Computed values

formula & space group & method & atomic volume [Å^3/atom] \\
\hline
Na$_2$CaMgAs$_2$ (sodium calcium magnesium arsenide) & P$\bar{4}$m2 & PET-OMat-S (machine-learned potential) & 26.6 \\